According to HSE06 hybrid DFT, Ca₇SrN₄H₄ (R3m) has an alloy formation enthalpy from the Fd3̄m parent compounds Sr₂NH and Ca₂NH of 7.933 meV atom⁻¹.